DFT-PBEsol gives atomic oxygen adsorbed on the (0001) surface of Ru in P63/mmc, No. 194 (unreconstructed vicinal (01-19) surface with alternating A and B steps, mean terrace width 10.5 Å, O at the close-packed B step (triangular microfacet), bound to 1 step-edge, 1 terrace and 2 step-foot Ru atoms, one O per 8.1 Å of step length) a height above the unrelaxed step edge of -0.65 Å, an offset from the unrelaxed step edge towards the lower terrace of 1.76 Å and a shortest O-Ru distance of 2.04 Å.